| crystal | space group | functional | remark | bulk modulus [GPa] | experiment |
|---|---|---|---|---|---|
| europium hydride bromide | P4/nmm | DFT-r2SCAN | - | 38 | - |
| Al2Te6Zn3 | R3 | PET-OMat-S (machine-learned potential) | - | 29 | - |
| SbY2 | P4/nmm | PET-MAD-S 1.6 (machine-learned potential) | - | 59 | - |
| Cd3Cu6MgPdPt | R3m | PET-OMat-S (machine-learned potential) | - | 109 | - |
| HfNTiZn | Cmcm | DFT-PBEsol | - | 170 | - |
| lead monosulfide | P6_3/mmc | DFT-PBEsol | - | 58 | PbS (cubic, Fm-3m): bulk modulus 62 GPa (293 K, polycrystal average from single-crystal data) |
| BaMoNiO6Sr | F-43m | DFT-PBEsol | - | 153 | - |
| CuSc3Si2Zn3 | P-62m | PET-OMat-S (machine-learned potential) | - | 94 | - |
| Cu12Ni3Pt | Im-3m | EAM (force field) | - | 134 | - |
| Cd5SSeTe3 | Cm | Stillinger-Weber (force field) | - | 48 | - |
| HfS2Se4Sn2 | C2/m | rVV10 | - | 33 | - |
| Ta2Ti3C5 | Immm | DFT-PBEsol | - | 299 | - |
| CaLaSe2 | I4_1/amd | DFT-PBEsol | - | 65 | - |
| Ga3InS4 | Cm | PET-OMat-S+D3(BJ) (machine-learned potential) | - | 33 | - |
| AlCuZr | P-62m | EAM (force field) | doubtful: it relaxed to a cell whose proportions differ from the given one's by over 8% | 118 | - |
| LaRuSn3 | I4mm | PET-OMat-S (machine-learned potential) | - | 72 | - |